amorphous InGaZnO4, H atom (of a hydroxyl; nearest O at 0.977 and 1.94 Å; its O has Zn at 2.03 Å (which has 4 O), In at 2.19 Å (5 O), Zn at 2.42 Å (5 O)) at interstitial H (charge +1; as a hydroxyl; nearest metals Ga at 2.3 Å, Zn at 2.5 Å, Zn at 2.5 Å, In at 2.6 Å and Zn at 2.7 Å)
functional: r²SCAN
remark: such values missed their lab check, which had only other elements; a learned potential made the glass
quadrupole coupling C_Q of ²H: 0.254 MHz
field-gradient asymmetry η: 0.06

amorphous In-Ga-Zn oxide (In:Ga:Zn = 5:1:3), H atom (of a hydroxyl; nearest O at 0.983 and 1.88 Å; its O has In at 2.18 Å (which has 6 O), In at 2.20 Å (5 O), Zn at 2.33 Å (5 O)) at interstitial H (charge +1; as a hydroxyl; nearest metals In at 2.5 Å, In at 2.7 Å, Zn at 2.8 Å, In at 2.9 Å and In at 3.0 Å)
functional: r²SCAN
remark: such values missed their lab check, which had only other elements; a learned potential made the glass
quadrupole coupling C_Q of ²H: 0.242 MHz
field-gradient asymmetry η: 0.02